Simulation summary

According to HSE06, iodine replacing astatine in Fr2ThAt6 (space group Fm-3m, #225) (1 in 24) has an energy of substitution of 0.12 eV. At the r2SCAN level, indium replacing hafnium in Hf4Co7Ge6 (space group Im-3m, #229) (1 in 8) shows an energy of substitution of 2.68 eV. At the PBEsol level, the (100) surface of SrNiSi3 (space group I4mm) (12.4 Å film) (remark: doubtful) shows a DOS within ~0.2 eV of EF of 0.345 states/eV per atom. According to MACE-MPA-0 (machine-learned potential), Y5HfP6 (space group C2/m) has a formation enthalpy of -1.59 eV atom⁻¹. At the r2SCAN level, the (100) Ti3Au4Al surface (space group I4/mmm, #139) (6.6 Å film) shows a magnetization M of 0.37 Bohr magnetons per atom. According to SevenNet-0 (machine-learned potential), SnC5Si2 (space group I-4, #82) has an elastic-constant Debye temperature TD of 799.7 K. According to optB88-vdW, the (001) surface of Ir2Ni8Zn (space group C2/m) (10.9 Å film) has a magnetization M of 0.39 Bohr magnetons per atom. According to r2SCAN, a neutral C interstitial in CaCu12 (space group C2/m) (26-atom cell) has a DOS within ~0.4 eV of EF of 0.326 states/eV per atom. At the PBEsol level, antimony replacing tellurium (next to 3 Na, 1 Sr and 2 Th) in Na2SrThTe4 (space group P2/m, #10) (1 in 16) shows a total magnetization of the cell of 1 μB and a maximum local spin moment of 0.359 μB. At the r2SCAN level, the (10-10) Sc3PtGa5 surface (space group P-62m, #189) (17.2 Å film) shows a surface energy of 1.58 J m-2. At the r2SCAN+SOC level, a neutral vanadium vacancy defect in TiV2Sb (space group P42/mmc, #131) (32-atom cell, from the pure elements) (remark: doubtful: it includes the strain energy of another functional's geometry) shows an E_form of 1.73 eV. According to HISS, the (010) Mg4La2PtPd surface (space group Amm2, #38) (4.3 Å film) (remark: doubtful: it includes the strain energy of another functional's geometry) has a surface energy of 0.88 J m-2. At the vdW-DF level, Mn3Fe3Co (space group R3m, #160) (remark: not the ground state; doubtful) shows a DOS within ~0.2 eV of EF of 1.486 states/eV per atom, a spin polarization P close to the Fermi level of -3.67 % and a maximum local spin moment of 0.998 μB. At the r2SCAN level, Hf7ZrSi8 (space group Cm, #8) shows a V/N of 17.0 Å3/atom. At the SOGGA level, Zr3NO (space group R-3, #148) shows a calculated VBM–CBM gap of 0.00 eV. At the HSE06 level, a neutral potassium-on-gold antisite in KNa2Au3P2 (space group R-3m, #166) (32-atom cell) shows a calculated largest energy gap near the Fermi level of 0.546 eV and a calculated electronic gap between occupied and empty levels of 0.546 eV. According to PET-MAD-S 1.6 (machine-learned potential), Ba4MgSn (space group P4/mmm, #123) has a V/N of 48.8 Å3/atom. At the r2SCAN+rVV10 level, the (100) VBiO3 surface (space group Pnma, #62) (8.4 Å film) shows a maximum local spin moment of 1.690 μB. At the HSEsol level, a (100)-oriented slab of Sc2Ni6Si (about 8 Å thick (on the ordered crystal's own axes)) shows a DOS within ~0.2 eV of EF of 0.436 states/eV per atom. At the HSE06 level, a neutral oxygen vacancy defect (3-fold site) in MgPd3O6 (space group Cmmm, #65) (40-atom cell) shows a calculated largest energy gap near the Fermi level of 0.802 eV and a calculated electronic gap between occupied and empty levels of 0.802 eV. At the HSE06 level, the (110) VRh2Ga surface (space group P4/mmm, #123) (7.9 Å film) (remark: doubtful: it includes the strain energy of another functional's geometry) shows a surface energy of 2.06 J m-2. At the r2SCAN level, the (010) Hf3TaNb2C6 surface (space group C2/m, #12) (9.6 Å film) shows a surface energy of 3.54 J m-2. According to vdW-DF-C09, chlorine replacing oxygen (site 2 of 8) in MgNb3O8 (space group Cm, #8) (6.25% Cl) has a DOS within ~0.4 eV of EF of 0.426 states/eV per atom. According to SevenNet-0 (machine-learned potential), Mo4Cr3WMn4Al4 (space group P-43m, #215) has a formation enthalpy of -0.14 eV atom⁻¹.